Computed values

- Hf-on-Al substitutional defect near the amorphous HfO<sub>2</sub>/amorphous Al<sub>2</sub>O<sub>3</sub> heterointerface, 1.1 Å into the amorphous Al2O3 from interface 1, at a site bonded to 5 O, Fermi level at the VBM of amorphous HfO2, against hcp Hf and fcc Al: HISS (remark: one site in one model; a hybrid's energy for a metal is a doubtful reference; not checked against measurements) formation energy for a defect charge of +1 -5.11 eV, formation energy for a defect charge of 0 0.70 eV
- CH3CHI adsorbed on Ir(111) precovered with 2.9 PF3 per nm², 1.03 nm² cell: rev-vdW-DF2 (remark: this method missed its lab check on clean surfaces; an adsorbed state may be short-lived) reaction energy to form it from the gases CH<sub>4</sub>, HI and H<sub>2</sub> 0.65 eV
- Hf/N-terminated HfN(100) with adsorbed CH<sub>2</sub>C(CH<sub>2</sub>)NH: optB88-vdW//rev-vdW-DF2 (remark: the same calculation in rev-vdW-DF2 missed its lab check) reaction energy to form it from the gases CH<sub>4</sub>, NH<sub>3</sub> and H<sub>2</sub> 1.27 eV
- Ni(CO)<sub>2</sub> surface species on a Ni<sub>2</sub>Al<sub>3</sub>(10-11) slab with aluminum termination: rev-vdW-DF2 (remark: this method missed its lab check) reaction energy to form it from solid nickel and gaseous CH<sub>4</sub>, H<sub>2</sub>O and H<sub>2</sub> 1.87 eV
- interstitial Cl atom in the vicinity of the SiO<sub>2</sub>/Si<sub>3</sub>N<sub>4</sub> interface, 2.5 Å inside a-SiO<sub>2</sub> from interface 2, coordinated by 1 N (q = +1) or 1 Si (q = -1), E<sub>F</sub> = E<sub>V</sub> of a-Si<sub>3</sub>N<sub>4</sub>, Cl<sub>2</sub> molecule reference: HISS (remark: one site in one model; not checked against measurements) formation energy for a defect charge of 0 2.09 eV, formation energy for a defect charge of -1 3.85 eV
- SiH<sub>3</sub> adsorbed on CsCl-type RuSi(110), Ru/Si termination, O precoverage 12.3 nm⁻², lateral cell area: 0.97 nm²: RPBE//rev-vdW-DF2 (remark: the same calculation in rev-vdW-DF2 missed its lab check on clean surfaces; the surface itself rearranges; the layer rearranges into a lower form than its reference; the search may have missed a lower arrangement of the layer; may include a further rebuilding of the surface) formation energy w.r.t. SiH<sub>4</sub>(g) + H<sub>2</sub>(g) 0.51 eV, change in adsorbate binding energy from the clean surface (positive = weakened, negative = strengthened) 1.33 eV
- F interstitial in an amorphous Ga-Zn mixed oxide (Ga:Zn = 1:2 by moles of metal), site where it relaxes to a fluoride ion in the -1 charge state, d(F–Zn) = 2.06, 2.12, 2.12 Å, E<sub>F</sub> = E<sub>C</sub>, μ_F = ½E(F<sub>2</sub>): DD-PBE0 (remark: a learned potential made the glass; not checked against measurements; one site in one model) energy of formation for charge state -1 -4.28 eV
- CH3C(O)O adsorbed on Pt(111): rev-vdW-DF2 (remark: this method missed its lab check) reaction energy to form it from the gases CH<sub>4</sub>, H<sub>2</sub>O and H<sub>2</sub> 1.98 eV